At the r²SCAN level, rhombohedral Sc₄Ag₂PdAl (space group R-3m) shows a density of states within about 0.2 eV of the Fermi level of 0.711 states/eV per atom, a shear modulus (Hill average) of 35.95 GPa, a Young's modulus (Hill average) of 95.63 GPa, an elastic constant C11 of 147.3 GPa, an elastic constant C12 of 77.10 GPa and an elastic constant C13 of 56.23 GPa.
At the HSE12 level, tetragonal ZrNi₂Si₂ (space group I4/mmm) ((100) in-plane biaxial strain of -2%) shows a density of states within about 0.2 eV of the Fermi level of 0.304 states/eV per atom, an energy relative to the unstrained cell of 11.36 meV/atom and a mean in-plane stress, positive in tension of -6.962 GPa.
At the HSE12s level, tetragonal Co₂ZrSi₂ (space group I4/mmm) (uniaxial [100] strain of -1%) shows a density of states within about 0.2 eV of the Fermi level of 0.280 states/eV per atom.
At the r²SCAN level, hexagonal PtCu₆Pb (space group P-6m2) (remark: doubtful: the k-mesh, or the interpolation on it, may be too coarse) shows a density of states within about 0.2 eV of the Fermi level of 0.239 states/eV per atom.